Simulation summary

N<sub>2</sub>H<sub>4</sub> on Mo(321) with 3.0 preadsorbed (CH<sub>3</sub>)<sub>3</sub>CN per nm², 1.67 nm² cell by RPBE//rev-vdW-DF2 (remark: the same calculation in rev-vdW-DF2 missed its lab check on clean surfaces; the layer has a lower arrangement that the search missed; the search may have missed a lower arrangement of the layer; the clean surface's cell may differ in width) -> change in adsorption energy from the clean surface (positive if weaker) 0.65 eV
CH<sub>2</sub> adsorbed on Ru(0001) precovered with 3.1 Me-amd per nm², 1.59 nm² cell, Me-amd: N,N'-dimethylacetamidinate by optB88-vdW//rev-vdW-DF2 (remark: the same calculation in rev-vdW-DF2 missed its lab check on clean surfaces; the clean surface's cell may differ in width) -> change in adsorption energy from the clean surface (positive if weaker) 0.20 eV
CH<sub>3</sub>(ads) on Rh(111) precovered with cyclopentadienyl (Cp) groups at 1.9 per nm², 1.57 nm² cell by optB88-vdW//rev-vdW-DF2 (remark: the same calculation in rev-vdW-DF2 missed its lab check on clean surfaces; the clean surface's cell may differ in width) -> change in adsorption energy from the clean surface (positive if weaker) -0.01 eV
CH<sub>3</sub>OH adsorbed on a (211) iridium surface already carrying 1.6 acetylacetonate groups per square nanometer, 1.82 nm² cell, acac: acetylacetonate by RPBE//rev-vdW-DF2 (remark: the same calculation in rev-vdW-DF2 missed its lab check on clean surfaces; the layer has a lower arrangement that the search missed; the search may have missed a lower arrangement of the layer; the clean surface's cell may differ in width) -> change in adsorption energy from the clean surface (positive if weaker) 0.03 eV
Ni(CH2CHCH2)Cp adsorbed on Ni/Si-terminated NiSi(111) precovered with 1.7 CH2CHCH2 per nm², 1.16 nm² cell by RPBE//rev-vdW-DF2 (remark: the same calculation in rev-vdW-DF2 missed its lab check on clean surfaces; it binds differently on the clean surface) -> change in adsorption energy from the clean surface (positive if weaker) 0.30 eV